DFT results

| crystal | case | functional | remark | result |
|---|---|---|---|---|
| Ruddlesden-Popper phase Sr5Ti4O13 with 1 La-for-Sr and 1 Na-for-Sr substitutions per 2 formula units | lowest-energy ordering found, stress-free, space group P1, RP reference cell with a ≤ b | PBEsol | not checked against measurements; its symmetry isn't settled | lattice constant a 3.867 Å; lattice constant b 3.868 Å; lattice constant c 36.020 Å; volume per formula unit 269.39 Å³; mean bond angle at the anions that join octahedra 169.6 degrees |
| Be-Hf co-doped h-BN-like AlN (25% Be, 25% Hf of cation sites), constrained to be planar | unstressed, disorder represented by a single Al24Be12Hf12N48 quasirandom cell | r2SCAN | not checked against measurements | lattice constant a 3.333 Å; lattice constant c 4.381 Å |
| perovskite BaZrO3 with 2 Al substituting for Zr and 1 O vacancy per 8 formula units | lowest-energy supercell configuration found, free of stress, orthorhombic Amm2, pseudocubic cell edges a ≤ b ≤ c | PBEsol | not checked against measurements | lattice constant a 4.093 Å; lattice constant b 4.093 Å; lattice constant c 4.164 Å; volume per formula unit 69.77 Å³; mean bond angle at the anions that join octahedra 170.1 degrees |
| layered hexagonal (held flat) AlN with Zn on 16.7% of the cation sites and Ti on 16.7% of the cation sites | clamped to the wurtzite phase's (0001) plane at +1% biaxial strain, one quasi-random Al32Zn8Ti8N48 cell | r²SCAN+rVV10 | not checked against measurements | lattice constant a 3.195 Å; lattice constant c 4.455 Å |
| Mg-doped layered hexagonal BeO (41.7% of cation sites, layers held flat) | unstressed, disorder represented by a single Be28Mg20O48 quasirandom cell | PBEsol | not checked against measurements | lattice constant a 3.068 Å; lattice constant c 4.381 Å |
| polar orthorhombic (Pca21) HfO2 with Al on 6.25% of the cation sites and Mo on 3.12% of the cation sites | stress-free, one quasi-random Hf29Al2MoO64 cell | HSE06 | not checked against measurements | lattice constant a 5.284 Å; lattice constant b 5.001 Å; lattice constant c 5.046 Å |
| rock salt Zn0.67Mg0.33O with Se on 4.17% of the anion sites | stress-free, one quasi-random Zn32Mg16O46Se2 cell | PBEsol | not checked against measurements | lattice constant a 4.306 Å |
| layered hexagonal (held flat) Al0.75Sc0.25N with Ca on 4.17% of the cation sites and Hf on 4.17% of the cation sites | stress-free, one quasi-random Al32Sc12Hf2Ca2N48 cell | PBEsol | not checked against measurements | lattice constant a 3.449 Å; lattice constant c 4.294 Å |